Compound	Symmetry	Case	Functional	Result
Li₂H₄O₂BrI	Pmm2	-	DFT-r2SCAN	distance from lithium to the furthest atom in its first coordination sphere 2.049 Å
LiHgBr₃	C2/m	+1% biaxial strain in the (001) plane	r2SCAN+D3(BJ)	distance from lithium to the furthest atom in its first coordination sphere 2.763 Å; out-of-plane strain ε_⊥ for the (001) orientation -0.719 %
LiYCl₄	C2/m	+1% uniaxial strain along [010]	HSE06+D3	distance from lithium to the furthest atom in its first coordination sphere 2.665 Å; average lateral strain -0.236 %
Li₂PbGeS₃Se	Cm	-1% biaxial strain in the (010) plane	DFT-r2SCAN	distance from lithium to the furthest atom in its first coordination sphere 2.580 Å; out-of-plane strain ε_⊥ for the (010) orientation 0.733 %
CaAuLi	Imm2	at 6 GPa	DFT-r2SCAN	distance from lithium to the furthest atom in its first coordination sphere 3.229 Å; ΔV/V_0 -10.62 %
lithium triniobate	Cm	at 8 GPa	DFT-r2SCAN	distance from lithium to the furthest atom in its first coordination sphere 2.064 Å; ΔV/V_0 -5.777 %
NaLiH₄O₂BrI	Pm	at 8 GPa	DFT-r2SCAN	distance from lithium to the furthest atom in its first coordination sphere 1.916 Å; ΔV/V_0 -21.24 %
Cs2Li3I5	C2/m	at 6 GPa	DFT-PBEsol	distance from lithium to the furthest atom in its first coordination sphere 3.058 Å; ΔV/V_0 -22.35 %
Li₂SiS₃	Cmc2₁	at 4 GPa	DFT-r2SCAN	distance from lithium to the furthest atom in its first coordination sphere 2.409 Å; ΔV/V_0 -8.049 %
Li3ClI2	Imm2	-0.75% biaxial strain in the (001) plane	DFT-r2SCAN	distance from lithium to the furthest atom in its first coordination sphere 2.460 Å; out-of-plane strain ε_⊥ for the (001) orientation 1.121 %